PET-MAD-S 1.6 (machine-learned potential) gives Nb2AlC (R-3m) (remark: without LO-TO splitting) a highest zone-center phonon frequency of 629 cm-1. MACE-MPA-0 (machine-learned potential) predicts that YPd (Cmcm) (+2.4% uniaxial strain along [010]) (remark: without LO-TO splitting) has a highest zone-center phonon frequency of 140 cm-1.